First-principles data

At the HSE06-D3(BJ) on r²SCAN+rVV10 geometries level, a bilayer of α-In2Se3-type Ga2S3 (fourfold side down) in AbBcA AbBcA stacking (stacking written from the bottom layer up, anion sites capitalized) (remark: not checked against measurements; sensitive to the layer spacing, which this method didn't relax) shows an energy relative to AbBcA BcCaB stacking of 100.26 meV per unit cell.